Calculated properties

ZrC (Fm-3m), one B atom captured by the C monovacancy, B in 6-fold Zr coordination; PBEsol on rescaled r2SCAN geometries (remark: not checked against measurements); ZPE-uncorrected E_bind(B_i–vacancy) with attraction taken as positive 2.29 eV; trapping energy of interstitial boron at the vacancy (positive if trapping is favourable, including r2SCAN zero-point energy) 2.31 eV
RuO2 (P42/mnm), one B atom captured by the O monovacancy, B in 4-fold O coordination; PBEsol on rescaled r2SCAN geometries (remark: not checked against measurements; run without spin, though r2SCAN would give the crystal moments); ZPE-uncorrected E_bind(B_i–vacancy) with attraction taken as positive 0.18 eV; trapping energy of interstitial boron at the vacancy (positive if trapping is favourable, including r2SCAN zero-point energy) 0.18 eV